{"formula": "ε-FeSi", "case": "external pressure of 8 GPa", "xc": "PET-OMat-S (machine-learned potential)", "lowest zone-center optical phonon frequency (negative if imaginary) [cm^-1]": 217.3}
{"formula": "Y₂Si₂Se₇", "sg": "C2/m", "xc": "DFT (PBEsol)", "lowest zone-center optical phonon frequency (negative if imaginary) [cm^-1]": -121.3}
{"formula": "MgSn₄S₅", "sg": "I4/m", "xc": "MACE-MPA-0 (machine-learned potential)", "lowest zone-center optical phonon frequency (negative if imaginary) [cm^-1]": -70.57}
{"formula": "KBiF₆", "sg": "R3̄", "xc": "r2SCAN meta-GGA", "lowest zone-center optical phonon frequency (negative if imaginary) [cm^-1]": 96.43}
{"formula": "SrLaScO₄", "sg": "I4mm", "xc": "r2SCAN meta-GGA", "lowest zone-center optical phonon frequency (negative if imaginary) [cm^-1]": -46.01, "direction-averaged optical dielectric constant": 4.283, "polarization-averaged long-wavelength refractive index": 2.070, "birefringence (ne − no)": 0.035}
{"formula": "TiFe₂In", "sg": "P4/mmm", "xc": "DFT (PBEsol)", "lowest zone-center optical phonon frequency (negative if imaginary) [cm^-1]": 150.9}
{"formula": "AgIn₂H₇", "sg": "R3̄m", "xc": "SevenNet-0 (machine-learned potential)", "lowest zone-center optical phonon frequency (negative if imaginary) [cm^-1]": -409.4}
{"formula": "MgZnSSe", "sg": "R3m", "xc": "DFT (PBEsol)", "lowest zone-center optical phonon frequency (negative if imaginary) [cm^-1]": 66.59}
{"formula": "Co₂Pd₂Ni₃", "sg": "C2/m", "xc": "EAM (force field)", "lowest zone-center optical phonon frequency (negative if imaginary) [cm^-1]": 101.9}
{"formula": "AuCd₂InS₄", "sg": "I4̄2m", "xc": "PET-MAD-S 1.6+D3(BJ) (machine-learned potential)", "lowest zone-center optical phonon frequency (negative if imaginary) [cm^-1]": -42.24}
{"formula": "LaMnSb₂", "sg": "P4/nmm", "xc": "PET-OMat-S (machine-learned potential)", "lowest zone-center optical phonon frequency (negative if imaginary) [cm^-1]": 56.99}
{"formula": "Ru4PtNi", "sg": "P3m1", "xc": "PET-OMat-S (machine-learned potential)", "lowest zone-center optical phonon frequency (negative if imaginary) [cm^-1]": 64.00}